Calculated properties

Compound, Space group, Functional, Result
KMg2InP, No. 129, r2SCAN+rVV10, "width of the hyperbolic energy window 0.57 eV; chroma C* 1; CIE 1976 lightness (L*) 73; CIELAB red–green component -1; b* value 0.00; minimum principal-axis plasma energy ħω_p,min 0.58 eV"
MgPdAl, No. 62, r2SCAN meta-GGA, "width of the hyperbolic energy window 0.00 eV; chroma C* 17; CIE 1976 lightness (L*) 87; CIELAB red–green component -5; b* value 17; minimum principal-axis plasma energy ħω_p,min 5.03 eV"
Mg6Hg5, No. 72, r2SCAN meta-GGA, "width of the hyperbolic energy window 0.00 eV; chroma C* 1; CIE 1976 lightness (L*) 93; CIELAB red–green component -1; b* value 0.00; minimum principal-axis plasma energy ħω_p,min 5.24 eV"
CaPdPb, No. 189, r2SCAN meta-GGA, "width of the hyperbolic energy window 0.00 eV; chroma C* 11; CIE 1976 lightness (L*) 82; CIELAB red–green component -6; b* value 9; minimum principal-axis plasma energy ħω_p,min 3.35 eV"
Zn2Te, No. 225, r2SCAN+rVV10, "width of the hyperbolic energy window 0.00 eV; chroma C* 7; CIE 1976 lightness (L*) 89; CIELAB red–green component -6; b* value 4; minimum principal-axis plasma energy ħω_p,min 5.08 eV"
Na3Li2Hg3, No. 193, r2SCAN meta-GGA, "width of the hyperbolic energy window 0.00 eV; chroma C* 1; CIE 1976 lightness (L*) 93; CIELAB red–green component -1; b* value -1; minimum principal-axis plasma energy ħω_p,min 4.14 eV"
CaPtSn, F-43m, r2SCAN meta-GGA, "width of the hyperbolic energy window 0.00 eV; chroma C* 22; CIE 1976 lightness (L*) 64; CIELAB red–green component 22; b* value -3; minimum principal-axis plasma energy ħω_p,min 5.18 eV"
HfRe2Si, No. 225, r2SCAN meta-GGA, "width of the hyperbolic energy window 0.00 eV; chroma C* 17; CIE 1976 lightness (L*) 63; CIELAB red–green component 5; b* value -16; minimum principal-axis plasma energy ħω_p,min 6.10 eV"
MgHgIn, No. 107, r2SCAN meta-GGA, "width of the hyperbolic energy window 0.00 eV; chroma C* 2; CIE 1976 lightness (L*) 96; CIELAB red–green component 0.00; b* value 2; minimum principal-axis plasma energy ħω_p,min 7.12 eV"
Ca2Hg, No. 62, r2SCAN meta-GGA, "width of the hyperbolic energy window 0.00 eV; chroma C* 1; CIE 1976 lightness (L*) 85; CIELAB red–green component -1; b* value 0.00; minimum principal-axis plasma energy ħω_p,min 2.22 eV"
ordered Mg0.125Hg0.25Cd0.375Zn0.25, No. 38, r2SCAN meta-GGA, "width of the hyperbolic energy window 0.00 eV; chroma C* 2; CIE 1976 lightness (L*) 93; CIELAB red–green component 1; b* value -2; minimum principal-axis plasma energy ħω_p,min 7.15 eV"
AgAuZn2, Fm-3m, r2SCAN meta-GGA, "width of the hyperbolic energy window 0.00 eV; chroma C* 25; CIE 1976 lightness (L*) 84; CIELAB red–green component 23; b* value 8; minimum principal-axis plasma energy ħω_p,min 9.30 eV"
Pt2PdSi, I4/mcm, r2SCAN meta-GGA, "width of the hyperbolic energy window 0.00 eV; chroma C* 5; CIE 1976 lightness (L*) 80; CIELAB red–green component -2; b* value 5; minimum principal-axis plasma energy ħω_p,min 2.60 eV"
Y2InGe2, No. 127, r2SCAN meta-GGA, "width of the hyperbolic energy window 0.00 eV; chroma C* 6; CIE 1976 lightness (L*) 77; CIELAB red–green component 6; minimum principal-axis plasma energy ħω_p,min 3.43 eV; localised surface plasmon Q factor (−ε_1/ε_2) for 300 nm light 0.41"
RbCd4As3, No. 166, r2SCAN+rVV10, width of the hyperbolic energy window 0.00 eV; chroma C* 11; CIE 1976 lightness (L*) 64; CIELAB red–green component 6; b* value -9; solar absorptance α_s (flat surface) 63 %
CaMg7Pd, No. 149, r2SCAN meta-GGA, "width of the hyperbolic energy window 0.00 eV; chroma C* 3; CIE 1976 lightness (L*) 91; CIELAB red–green component 0.00; b* value 3; minimum principal-axis plasma energy ħω_p,min 5.20 eV"